r2SCAN+rVV10 gives Li<sub>2</sub>ZnGeBr<sub>6</sub> (#1) an energy above hull (E<sub>hull</sub>) of 27 meV/atom, a cohesive energy per atom of 2.93 eV atom⁻¹ and a D<sub>calc</sub> of 3.93 g/cm³.